DFT results

Crystal, Space group, Case, Method, Remark, CBM effective mass [m₀], expt.
Li₂MnV₃O₈, "R3m, no. 160", uniaxial [0001] strain of -1%, PBE, doubtful: the gap is so narrow that the bands may be inverted, 1.67, -
1T-hafnium disulfide, -, sheared by +1.12% between the [11̄00] and [0001] axes, LDA, doubtful, 0.53, -
NaLiTaNbO₆, "R3, no. 146", -, vdW-DF-cx, -, 1.06, -
lanarkite-type dilead molybdate, -, uniaxial [010] strain of -2%, LDA, -, 1.00, -
K₂CuBiBr₆, "Fm3̄m, no. 225", at a pressure of 4 GPa, RPBE, -, 0.29, -
willemite-II Si3N4, I-43d, -, GLLB-SC, doubtful, 0.80, "Si3N4 (amorphous): electron mass 0.5 m_e (film, approximate value)"
AlB₅N₆, "R32, no. 155", uniaxial [112̄0] strain of -1.6%, GFN1-xTB (tight binding), doubtful: it relaxed to a cell whose proportions differ from the given one's by over 8%, 1.12, -
Hf₂Zr₂S₃Se₅, "P3m1, no. 156", (0001)-plane biaxial strain: +3%, PBE, -, 0.55, -
Ba₂ZrTiO₆, "Amm2, no. 38", uniaxial [100] strain of +1%, LDA, -, 0.72, -
Sn₂LaTaO₆, "Pmm2, no. 25", -, PBEsol, -, 0.38, -
YSc₃O₆, "R3, no. 146", uniaxial [0001] strain of +0.8%, PBE, -, 1.62, -
Zn₂SnGeO₆, "R3, no. 146", -, PBEsol, -, 0.20, -
YSc₂InN₄, "P2/m, no. 10", uniaxial [001] strain of -1%, r²SCAN, -, 0.33, -
cubic boron nitride, -, at a pressure of 3 GPa, MS2, -, 0.37, -
LiAlTi₂O₆, "Pmm2, no. 25", -, PBE, doubtful, 2.12, -
InGaAs₂, "Pmn2₁, no. 31", lattice fixed to that of InGaP₂, LAK, -, 0.09, -
half-Heusler TaFeSb, F-43m, -1% biaxial strain in the (001) plane, GLLB-SC, doubtful, 0.35, -
AgP2, P21/c, "+2% biaxial strain in the (001) plane, other dimensions held", PBEsol+D3, doubtful, 0.36, -
WMoS₄, "Pmma, no. 51", lattice fixed to that of WMoSe₄, r²SCAN+rVV10, -, 0.50, -
HgZnSiSe₂S₂, "P4̄, no. 81", -, optB86b-vdW, -, 0.18, -
InAl4Sb5, Cm, -, PBE, doubtful, 0.20, -
Na2Si2O5, Ccc2, -, r²SCAN, -, 0.51, -
W3MoO12, P4mm, at 12 GPa, LDA, doubtful: the gap is so narrow that the bands may be inverted, 0.21, -
TiSi3O8, Fmm2, -, r²SCAN, doubtful, 6.64, -